1. ZnO:Mo (P6_3mc, N_Mo = 5.9×10²⁰ cm⁻³, substitutional on 1.39% of the Zn sublattice), ordered neutral dopants, r2SCAN lattice parameters of the pristine host, site symmetry 3m, spin-orbit coupling neglected: r2SCAN meta-GGA (remark: not checked against measurements) computed mean energy of the majority-spin Mo d level in the gap above the valence band edge 0.82 eV, computed bottom of the majority-spin Mo d level in the gap, above the valence band edge 0.81 eV, computed upper edge of the majority-spin Mo d in-gap level relative to the VBM 0.82 eV, filling of the majority-spin Mo d level in the gap 100 %, Mo contribution to the Mo d level within the band gap, majority-spin channel 69 %